monoclinic S2 Sb1 in No. 12 (-1% biaxial strain in the (001) plane) was studied in PET-MAD-S 1.6+D3(BJ) (machine-learned potential), where its strain energy Es equals 1.358 meV atom⁻¹ and its average in-plane stress (tensile positive) equals -0.956 GPa.

V2AlC MAX phase in No. 194 (-1.5% biaxial strain in the (11-20) plane) was studied in DFT-HSE06, where its DOS within ~0.2 eV of EF equals 0.408 states/eV per atom, its strain energy Es equals 6.761 meV atom⁻¹ and its average in-plane stress (tensile positive) equals -5.727 GPa.

orthorhombic Mo3 Si4 Ti3 in No. 38 was studied in DFT-r2SCAN, where its E_form equals -0.63 eV/atom.

Within DFT-r2SCAN, trigonal Cs1 Rh1 Se2 in No. 164 is found to have a volume of 25.9 A^3/atom.